First-principles data

r2SCAN+D4 gives cubic Lu₂SrS₄ (Fd3̄m) a direction-averaged optical dielectric constant of 4.641, a long-wavelength index of refraction (isotropic average) of 2.154 and a birefringence Δn (ne − no) of 0.000.
LDA gives tetragonal Co₂ZrAs₂ (I4/mmm) a total magnetic moment per atom of 0.24 μ_B/atom.
PET-OMat-S (machine-learned potential) gives orthorhombic PdNiVTi₅ (Pmm2) ((100) in-plane biaxial strain of +1.5%) (remark: without LO-TO splitting) a highest phonon wavenumber at q = 0 (without LO–TO splitting) of 305 cm^-1.
r²SCAN predicts that trigonal Zn₃MgSe₃Te (P3m1) has a computed minimum vertical band gap of 1.107 eV.
GGA-PBEsol predicts that orthorhombic HfSn₂SiO₈ (Cmm2) has a bulk modulus of 219 GPa.
HSE predicts that monoclinic Ga₂Al₃InN₆ (Cm) ((001) in-plane biaxial strain of +1.5%) has a computed bandgap of 3.50 eV.
optPBE-vdW predicts that tetragonal GaMg₂KO₄ (I4̄2m) has an average volume per atom of 13.6 A^3/atom.
MACE-MPA-0 (machine-learned potential) predicts that rhombohedral GaGeAs (R3̄m) has an average volume per atom of 23.9 A^3/atom.